Computed values

Task: estimate the PET-OMat-S (machine-learned potential) result for BeCdSeTe [P3m1].
Answer: mean atomic volume 26.2 Å³ per atom

Q: What does PBEsol give for Zn2PI [R3m]?
A: The C13 is 9.02 GPa, the C33 is 32.36 GPa and the C44 is 3.68 GPa.

Task: estimate the LAK result for Sc2GaAl3N6 (scandium gallium aluminum nitride) [P-1].
Answer: theoretical energy gap 2.18 eV

Task: estimate the rev-vdW-DF2 result for Sn2NF [Pmn21] (-3% uniaxial strain along [100], other dimensions held).
Answer: mean nearest-neighbour (NN) spacing 2.240 angstrom, distance from fluorine to the closest atom in its first coordination shell 2.316 angstrom and largest F–ligand distance in the first coordination shell 2.316 angstrom

Q: What does PBEsol give for InScMn2O6 (indium scandium manganese oxide) [P-3m1] ((0001) in-plane biaxial strain of -1.2%)?
A: The theoretical energy gap is 0.00 eV.

Task: estimate the PBE result for the Cs-Rb compound CsRb [P4/mmm] ((001) in-plane biaxial strain of -3.6%).
Answer: lowest ω_opt(Γ) (< 0 if imaginary) 32.48 1/cm

Task: estimate the PBEsol result for Na2ZrMoO6 (sodium zirconium molybdenum oxide) [R3].
Answer: mean atomic volume 12.1 Å³ per atom

Task: estimate the HSE06@PBE result for a two-dimensional (2D) nanosheet of BiSbTe3 (biaxially strained in plane by +3%).
Answer: theoretical energy gap 0.92 eV

Q: What does PBE give for WSiC2 [P3m1] (-1.5% uniaxial strain along [11-20], other dimensions held)?
A: The DOS within ~0.4 eV of EF is 0.333 states/eV per atom.

Q: What does PET-OMAD-S+D3(BJ) (machine-learned potential) give for MgZnO2 (magnesium zinc oxide) [P3m1] (under uniaxial strain of +1% in the [0001] direction)?
A: The strain-induced change in total energy is 0.404 meV per atom and the tension-positive uniaxial stress is 1.120 GPa.

Task: estimate the PBE result for Al2AsP [P3m1] ((10-10) in-plane biaxial strain of +3%) (remark: without LO-TO splitting).
Answer: highest optical phonon frequency at Γ 388 1/cm

Task: estimate the PBE result for HfNbO4 [P-4m2] (-3.6% uniaxial strain along [110]).
Answer: DOS within ~0.2 eV of EF 0.646 states/eV per atom, strain-induced change in total energy 15.95 meV per atom and tension-positive uniaxial stress -12.65 GPa

Q: What does LDA give for Mo2Re2SSe7 [P3m1]?
A: The formation energy per atom is -0.42 eV atom⁻¹.

Task: estimate the PBE+D3 result for Pb3GeSn2 [Imm2].
Answer: mean atomic volume 37.5 Å³ per atom

Task: estimate the r2SCAN result for Al7As3Sb4 [Cm].
Answer: hole conductivity effective mass (directional harmonic mean) 0.326 m₀

Task: estimate the MACE-MPA-0 (machine-learned potential) result for In6PAs2Sb3 [Cm].
Answer: modulus of rigidity (Hill average) 16.17 GPa, polycrystalline Young's modulus (Hill) 42.96 GPa, Poisson's ratio from the Hill-averaged bulk and shear moduli 0.328, longitudinal sound speed in the polycrystalline material 3.154 km s⁻¹, transverse acoustic velocity vT in polycrystalline form 1.594 km s⁻¹ and θD from the mean sound velocity 177.7 K